DFT results

r²SCAN run on Ni4AgSb (C2/m) finished: mean bond length between the Ag site and its 12 nearest neighbours = 2.658 Å
r²SCAN run on PtAg3 (C2/m) finished: mean bond length between the Ag site and its 12 nearest neighbours = 2.867 Å
r²SCAN run on monoclinic Rh3AgGa2 (P2/m, No. 10) finished: mean bond length between the Ag site and its 12 nearest neighbours = 2.806 Å
r²SCAN run on AgAu2 (C2/m) finished: mean bond length between the Ag site and its 12 nearest neighbours = 2.909 Å
r²SCAN run on AgAl7 (C2/m) finished: mean bond length between the Ag site and its 12 nearest neighbours = 2.840 Å
r²SCAN run on monoclinic PdAg (C2/m, No. 12) finished: mean bond length between the Ag site and its 12 nearest neighbours = 2.834 Å